At the transition-state theory on CCSD(T)//PBE0-D3(BJ) level, the gas-phase reaction InH2(OEt) → InH + EtOH (remark: not checked against measurements) shows a log10 k∞ (s⁻¹) at 200 °C of -6.6, a log10 k∞ (s⁻¹) at 300 °C of -3.1 and a log10 k∞ (s⁻¹) at 400 °C of -0.7.
According to r²SCAN, a defect pair of B at the Si position and P at the Si position in low quartz (silica) (charge 0, C1 symmetry, local vibrational mode: the highest of 6) (remark: its lab check passed, but had no case like this) has a harmonic wavenumber of 1338 1/cm, an ω$_{harm}$ (defect B: ¹¹B → ¹⁰B) of 1373 1/cm and a harmonic vibrational frequency with ¹⁸O substituted for ¹⁶O at an O site 1.37 Å from the defect B atom of 1329 1/cm.
At the r²SCAN level, an In atom (bonded to 6 O at 2.07 to 2.45 Å) in amorphous 2:1:1 indium-gallium-zinc oxide (defect-free quenched configuration #6) (remark: such values missed their lab check, which had only other elements; a learned potential made the glass; the sign means little, as η is near 1) shows a ¹¹⁵In nuclear quadrupole coupling constant (C_Q) of 205 MHz and an electric-field-gradient (EFG) asymmetry η of 0.91.
According to rev-vdW-DF2, the band of the torsion of OH bonded to Si (one mode per cell) at the reacting site after the step O-H* + Hf(NEtMe)4 → O-Hf(NEtMe)3* + HNEtMe on Si(100)-(2×1) surface made up of H–Si–Si–OH dimers with all OH groups on one side of the row (cell area 1.2 nm²) (remark: not checked against measurements; the product may have lower forms) has an infrared intensity per cell for polarization perpendicular to the surface of 0.3 km/mol.